DFT results

With PET-OMat-S (machine-learned potential), we obtain for W₃CrMo₂N₆ (R3, rhombohedral) (remark: doubtful: the cell and its end members may not have kept one structure) an enthalpy of mixing ΔH_mix from the R3 end members WMoN₂ and WCrN₂ of 5.150 meV/atom.